Calculated properties

MS0 gives rhombohedral Rh6Al6SiGe2 (R-3, rhombohedral) an electronic density of states near the Fermi level (within about 0.4 eV) of 0.397 states/eV per atom. r2SCAN+SOC gives a neutral Rh vacancy (4-fold site) in YRh6Si4 (P-6m2) (33-atom cell) an electronic density of states near the Fermi level (within about 0.4 eV) of 0.352 states/eV per atom. r2SCAN gives tetragonal KNbO3 (P4mm, tetragonal) a theoretical largest energy gap near the Fermi level of 2.002 eV and a theoretical electronic gap between occupied and empty levels of 2.002 eV. WC gives the (111) surface of Se (Pm-3m) (6.4 Å film) a surface energy γ of 0.79 J/m^2. When Se (P3121) is measured, the mean surface energy is 0.291 J/m² (sessile drop). r2SCAN+D3(BJ) predicts that trigonal TaPt2Se6 (P-3m1, trigonal) has an a-axis lattice constant of 3.642 Å and a unit cell dimension c of 17.28 Å. HSE06 predicts that a neutral selenium vacancy (3-fold site) in monoclinic Ta2SnSe4 (Cm, monoclinic) (35-atom cell) has an electronic density of states near the Fermi level (within about 0.4 eV) of 0.255 states/eV per atom. BEEF-vdW gives tetragonal Ca4In2O (I41/amd, tetragonal) an electronic density of states near the Fermi level (within about 0.4 eV) of 0.344 states/eV per atom. EAM (force field) predicts that tetragonal ordered NiZr0.875Ti0.125 (I4/mmm, tetragonal) (remark: doubtful) has a ΔE_mix vs. I4/mmm NiTi and I4/mmm NiZr of -17.03 meV per atom.